According to transition-state theory on optB88-vdW//r2SCAN+rVV10, dimethylbis(methylcyclopentadienyl)hafnium adsorbed on methylated amorphous SiO$_{2}$ as a model for SiOCH, with 2.8 Si–CH$_{3}$ nm⁻² and 1.4 OH nm⁻² (1.45 nm² surface unit cell) (remark: not checked against measurements; one patch of a glass that a learned potential made; the slab may have a lower form) has a k$_{B}$ T² d ln k$_{des}$/dT for molecular desorption at 250 °C of 0.90 eV, a lg(k$_{des}$/s⁻¹), molecular desorption, T = 150 °C of 6.9, a lg(k$_{des}$/s⁻¹), molecular desorption, T = 250 °C of 9.0, a lg(k$_{des}$/s⁻¹), molecular desorption, T = 350 °C of 10.4 and a lg(k$_{des}$/s⁻¹), molecular desorption, T = 450 °C of 11.3.
At the transition-state theory on optB88-vdW//r2SCAN+rVV10 level, trimethylgallium adsorbed on clean TiN(100) surface (1.16 nm² surface unit cell) (remark: not checked against measurements) shows a k$_{B}$ T² d ln k$_{des}$/dT for molecular desorption at 250 °C of 1.23 eV, a lg(k$_{des}$/s⁻¹), molecular desorption, T = 150 °C of 4.2, a lg(k$_{des}$/s⁻¹), molecular desorption, T = 250 °C of 7.1, a lg(k$_{des}$/s⁻¹), molecular desorption, T = 350 °C of 8.9 and a lg(k$_{des}$/s⁻¹), molecular desorption, T = 450 °C of 10.3.
At the transition-state theory on r2SCAN+rVV10 level, MoO2Cl2 adsorbed on a full inhibitor layer of acetylacetone (enol) (bound by Hacac → C5H7O2* + ½ H2; 2.7 per nm²), less one molecule per cell, on bare W(110) surface (1.48 nm² surface unit cell) (remark: not checked against measurements; with estimated vibrations) shows a k$_{B}$ T² d ln k$_{des}$/dT for molecular desorption at 400 °C of 5.42 eV, a log10 of the frequency factor for molecular desorption in s⁻¹ at 400 °C of 18.0, a lg(k$_{des}$/s⁻¹), molecular desorption, T = 250 °C of -34.2, a lg(k$_{des}$/s⁻¹), molecular desorption, T = 400 °C of -22.5 and a lg(k$_{des}$/s⁻¹), molecular desorption, T = 550 °C of -15.2.
According to transition-state theory on rev-vdW-DF2//r2SCAN+rVV10, Hf(NO3)4 adsorbed on a full inhibitor layer of butanethiol (bound by BuSH → C4H9S* + ½ H2; 5.7 per nm²), less one molecule per cell, on bare Ru(0001) surface (1.57 nm² surface unit cell) (remark: not checked against measurements; the adsorbed precursor is ionized, so this holds only at about one per cell; with estimated vibrations) has a k$_{B}$ T² d ln k$_{des}$/dT for molecular desorption at 250 °C of 0.87 eV, a lg(k$_{des}$/s⁻¹), molecular desorption, T = 150 °C of 7.2, a lg(k$_{des}$/s⁻¹), molecular desorption, T = 250 °C of 9.2 and a lg(k$_{des}$/s⁻¹), molecular desorption, T = 350 °C of 10.6.
At the transition-state theory on r2SCAN+rVV10 level, bis(ethylcyclopentadienyl)ruthenium adsorbed on a full inhibitor layer of pyridine (bound by pyridine → C5H4N* + ½ H2; 4.7 per nm²), less one molecule per cell, on bare Cu(111) surface (1.48 nm² surface unit cell) (remark: not checked against measurements; with estimated vibrations) shows a k$_{B}$ T² d ln k$_{des}$/dT for molecular desorption at 250 °C of 0.79 eV, a log10 of the frequency factor for molecular desorption in s⁻¹ at 250 °C of 18.2, a lg(k$_{des}$/s⁻¹), molecular desorption, T = 150 °C of 8.9, a lg(k$_{des}$/s⁻¹), molecular desorption, T = 250 °C of 10.7 and a lg(k$_{des}$/s⁻¹), molecular desorption, T = 350 °C of 11.9.
At the transition-state theory on ωB97M-V//r2SCAN+rVV10 level, (dimethylamino)trimethylsilane adsorbed on amorphous HfO2 with 6.7 F per nm² (1.19 nm² cell) (remark: not checked against measurements; one patch of a glass that a learned potential made; the slab has a lower form) shows a k$_{B}$ T² d ln k$_{des}$/dT for molecular desorption at 250 °C of 1.53 eV, a lg(k$_{des}$/s⁻¹), molecular desorption, T = 150 °C of 1.2, a lg(k$_{des}$/s⁻¹), molecular desorption, T = 250 °C of 4.7, a lg(k$_{des}$/s⁻¹), molecular desorption, T = 350 °C of 7.0 and a lg(k$_{des}$/s⁻¹), molecular desorption, T = 450 °C of 8.7.
At the transition-state theory on HSE06-D3(BJ)//r2SCAN+rVV10 level, tetrakis(dimethylamido)hafnium adsorbed on a full inhibitor layer of acetylacetone (enol) (bound by Hacac + OH* → C5H7O2* + H2O; 2.0 per nm²), less one molecule per cell, on amorphous TiO$_{2}$ with 4.1 OH/nm² (1.46 nm² surface unit cell) (remark: not checked against measurements; one patch of a glass that a learned potential made; with estimated vibrations) shows a k$_{B}$ T² d ln k$_{des}$/dT for molecular desorption at 250 °C of 1.80 eV, a lg(k$_{des}$/s⁻¹), molecular desorption, T = 150 °C of 2.5, a lg(k$_{des}$/s⁻¹), molecular desorption, T = 250 °C of 6.6 and a lg(k$_{des}$/s⁻¹), molecular desorption, T = 350 °C of 9.4.
At the transition-state theory on optB88-vdW//r2SCAN+rVV10 level, MoO2Cl2 adsorbed on a full inhibitor layer of pinacolborane (bound by HBpin + H* → BC6H12O2* + H2; 1.7 per nm²), less one molecule per cell, on amorphous Si$_{3}$N$_{4}$ film surface with NH$_{2}$ and NH site densities of 4.3 and 4.3 nm⁻², respectively (1.16 nm² surface unit cell) (remark: not checked against measurements; one patch of a glass that a learned potential made; the slab has a lower form; with estimated vibrations) shows a k$_{B}$ T² d ln k$_{des}$/dT for molecular desorption at 400 °C of 1.54 eV, a lg(k$_{des}$/s⁻¹), molecular desorption, T = 250 °C of 2.7, a lg(k$_{des}$/s⁻¹), molecular desorption, T = 400 °C of 6.0 and a lg(k$_{des}$/s⁻¹), molecular desorption, T = 550 °C of 8.1.
At the transition-state theory on r2SCAN+rVV10 level, aniline adsorbed on clean a-Al$_{2}$O$_{3}$ surface (1.11 nm² surface unit cell) (remark: one patch of a glass that a learned potential made) shows a k$_{B}$ T² d ln k$_{des}$/dT for molecular desorption at 250 °C of 1.66 eV, a log10 of the frequency factor for molecular desorption in s⁻¹ at 250 °C of 18.0, a lg(k$_{des}$/s⁻¹), molecular desorption, T = 150 °C of -1.8, a lg(k$_{des}$/s⁻¹), molecular desorption, T = 250 °C of 2.0, a lg(k$_{des}$/s⁻¹), molecular desorption, T = 350 °C of 4.6 and a lg(k$_{des}$/s⁻¹), molecular desorption, T = 450 °C of 6.4.
At the transition-state theory on rev-vdW-DF2//r2SCAN+rVV10 level, MoCl5 adsorbed on a full inhibitor layer of N,N-dimethylaniline (bound by PhNMe2 → C8H10N* + ½ H2; 2.0 per nm²) on bare Mo(110) (1.54 nm² cell) (remark: not checked against measurements; with estimated vibrations) shows a k$_{B}$ T² d ln k$_{des}$/dT for molecular desorption at 400 °C of 2.23 eV, a lg(k$_{des}$/s⁻¹), molecular desorption, T = 250 °C of -3.4, a lg(k$_{des}$/s⁻¹), molecular desorption, T = 400 °C of 1.4 and a lg(k$_{des}$/s⁻¹), molecular desorption, T = 550 °C of 4.4.